* VFe5S8 (Pm), at 10 GPa: LAK density of states within about 0.4 eV of the Fermi level 0.505 states/eV per atom
* Ru2Co3PtAl6 (P4/mmm): DFT-LDA density of states within about 0.4 eV of the Fermi level 0.553 states/eV per atom, largest spin moment on one atom 0.000 μB
* orthorhombic TiNbMo14 (Cmmm), uniaxially strained by +3% along [001]: optPBE-vdW density of states within about 0.4 eV of the Fermi level 0.625 states/eV per atom
* tetragonal Sn8GePb7 (P-4): r2SCAN meta-GGA density of states within about 0.4 eV of the Fermi level 0.169 states/eV per atom
* orthorhombic La2Ag3Al (Fmmm), applied [001]–[010] shear of +6.75%: r2SCAN meta-GGA density of states within about 0.4 eV of the Fermi level 0.745 states/eV per atom, energy relative to the unstrained cell 8.935 meV/atom, shear stress 1.737 GPa
* CaRhIn (Pnma): vdW-DF-cx density of states within about 0.4 eV of the Fermi level 0.503 states/eV per atom
* rhombohedral Pb4P5N3 (R3): DFT (PBEsol) density of states within about 0.4 eV of the Fermi level 0.337 states/eV per atom
* tetragonal TaCo8 (I4/mmm), moments aligned ferromagnetically: HSE06 hybrid DFT density of states within about 0.4 eV of the Fermi level 0.392 states/eV per atom, spin polarisation near the Fermi level -10.13 %, largest spin moment on one atom 1.892 μB